We ran r2SCAN on oP10-FeB$_4$ (001) (t$_{film}$ = 7.5 Å) (remark: doubtful: it includes the strain energy of another functional's geometry) and found that its surface formation energy is 2.6 J/m². When trigonal platinum zinc silicide PtZnSi$_2$ (P$\bar{3}$m1) is calculated with LDA, the electronic density of states near the Fermi level (within about 0.4 eV) is 0.371 states/eV per atom. When a Hf-on-Ti substitution (Hf$_\text{Ti}$) in cubic intermetallic TiAg$_3$ (Pm$\bar{3}$m) (12.5% Hf doping) is calculated with PW91, the electronic density of states near the Fermi level (within about 0.4 eV) is 1.127 states/eV per atom, the spin polarisation near the Fermi level is 43.34 %, the net spin magnetisation per cell is 15.67 μB and the maximum site-projected spin moment is 1.464 μB. We ran PBE+D3(BJ) on a sheet of HfSnS4 (P2/m) (1 layer) and found that its IP is 6.5 eV.